formula	symmetry	case	method	surface energy [J/m2]
cubic TiCu3Te4	P-43m, #215	(1 1 1) surface plane	r2SCAN+rVV10	0.62
trigonal V2Al4O9	P-3c1, #165	(01-12) surface plane	r2SCAN meta-GGA	1.58